DFT results

[r2SCAN ΔSCF on r2SCAN+rVV10 geometries] bare Al(111), surface Al atom (bonded to 6 Al, and to Cl of the adsorbate; 0.3 Å above the adsorbate-free surface's top heavy atom) beside the adsorbed product of the step WCl5 → WCl4* + Cl*, coverage 0.91 per nm² (remark: its lab check passed, but had no case like this; the product may have lower forms): core-level Al 2p3/2 binding energy (from the Fermi level, calibrated to one measured line) = 73.01 eV, core-level Al 2p3/2 binding-energy shift (relative to the substrate's own line) = 0.36 eV, initial-state part of the Al 2p3/2 shift (relative to the substrate's own line) = 0.27 eV, final-state (screening) part of the Al 2p3/2 shift (relative to the substrate's own line) = 0.09 eV
[HSE06 ΔSCF on r2SCAN+rVV10 geometries] (0001) surface of AlN with three fluorine atoms for every four outermost aluminum atoms, surface Al atom (bonded to 3 N, and to P of the adsorbate; 1.7 Å below the adsorbate-free surface's top heavy atom) beside intact adsorbed PH3, at a coverage of 1.00/nm² (remark: its lab check passed, but had no case like this; the slab has an unscreened polarization field; the slab's own field lowers the top's lines by roughly 0.55 eV against the substrate's; its calibration, in a metal, may not carry over; a bond of the surface opens): core-level Al 2p3/2 binding energy (from the vacuum level of the adsorbate-free surface, calibrated to one measured line) = 80.07 eV
[r2SCAN ΔSCF on r2SCAN+rVV10 geometries] bare amorphous Al2O3, surface Al atom (bonded to 3 O, and to C of the adsorbate; 0.3 Å below the adsorbate-free surface's top heavy atom) beside intact adsorbed CO, coverage 0.90 per nm² (remark: one small patch, and a learned potential made the glass; its calibration, in a metal, may not carry over): core-level Al 2p3/2 binding energy (from the vacuum level of the adsorbate-free surface, calibrated to one measured line) = 79.77 eV
[PBEsol ΔSCF on r2SCAN+rVV10 geometries] hydroxylated m-HfO₂(-111) surface with terminal OH, bridging OH and H₂O coverages of 2.3, 2.3 and 2.3 nm⁻², Al atom (in C2H6Al; bonded to 2 C, and to 2 O of the surface) of the adsorbed product of the step O-H* + AlMe3 → O-AlMe2* + CH4, at a coverage of 0.76/nm² (remark: its lab check passed, but had no case like this; its calibration, in a metal, may not carry over; the product may have lower forms): core-level Al 2p3/2 binding energy (from the vacuum level of the adsorbate-free surface, calibrated to one measured line) = 77.71 eV